Simulation summary

1. (010)-oriented TlHg2WF6 surface (Immm), 7.8 Å slab: OFR2 DOS near EF (about ±0.2 eV) 1.507 states/eV per atom
2. TiSiSb (P4/nmm), (100) surface, 10.8 Å film: r2SCAN+D3(BJ)-ATM DOS near EF (about ±0.2 eV) 0.583 states/eV per atom
3. AuBa2N (R3m): PBEsol+D3(BJ) directionally averaged hole effective mass (harmonic mean) 1.079 m_0
4. Al3In4P7 (R3m), P_Al (q = 0) (site 2 of 3), simulation box of 42 atoms: HSE theoretical largest energy gap near the Fermi level 0.845 eV, theoretical energy separation between the highest filled and lowest empty states 0.845 eV
5. (11-20)-oriented Nb4B2SnS surface (P-6m2), 8.2 Å slab: MS-B86bl vacuum work function 3.78 eV
6. Fe3GeTe2 (P63/mmc), neutral Fe vacancy (10-fold site), 36-atom cell, from the pure elements: rVV10 formation energy 0.34 eV
7. MgScGa (P63/mmc), (10-10) surface, 16.4 Å film: SCAN+rVV10 DOS near EF (about ±0.2 eV) 0.664 states/eV per atom
8. Cu4RhTi (F-43m), Nb_Ti, on 1 of 4 sublattice sites: GGA-PBEsol DOS near EF (about ±0.4 eV) 0.578 states/eV per atom
9. WNbSi3C5 (P3m1), vanadium at the niobium position, on 1 of 4 sublattice sites: BLYP (remark: doubtful: it includes the strain energy of another functional's geometry) substitution energy E_sub -0.20 eV
10. Co2NbMg, (110)-cut slab, approximately 9 Å thick: r²SCAN theoretical bandgap 0.00 eV
11. Co3NiAg2Al6 (I4mm): GGA-PBEsol ΔH_mix relative to Co2AgAl3 (P4/mmm) and Ni2AgAl3 (P4/mmm) 6.417 meV per atom, Hill-averaged Poisson ratio 0.312, longitudinal sound speed in the polycrystalline material 5.952 km/s, polycrystalline transverse sound velocity 3.111 km/s, Debye temperature ΘD from the average sound velocity 441.9 K
12. RhHfP (P31m), Hf_Rh (q = 0), 27-atom host supercell, chemical potentials taken from the elemental phases: r²SCAN formation energy 1.47 eV